Simulation summary

Task: estimate the r2SCAN+rVV10 result for a 4-atom Sb nanocluster on the Si(100)-(2×1) surface whose dimer atoms are each terminated by one H (most stable cluster geometry obtained, surface reaction not included) (remark: this method missed its lab check; a much lower form may have been missed; rests on an intact structure that is metastable against reacting with the surface; the flat form isn't level).
Answer: energy released per atom when isolated adatoms aggregate into the cluster (positive if exothermic) 2.14 eV, reaction energy for cluster(N) → cluster(N−1) + isolated adatom, all adsorbed 3.62 eV and energy required to break up into separate 2- and 2-atom clusters on the surface 3.27 eV

Q: What does PBEsol give for a 2-atom Mo cluster on bare β-Si3N4(0001) (lowest form found, unreacted with the surface) (remark: the same calculation in r2SCAN+rVV10 missed its lab check; an atom lies within the surface; the intact adatom is only metastable; the surface is metastable, as it has a lower form)?
A: The energy released per atom when isolated adatoms aggregate into the cluster (positive if exothermic) is 0.51 eV and the reaction energy for cluster(N) → cluster(N−1) + isolated adatom, all adsorbed is 1.02 eV.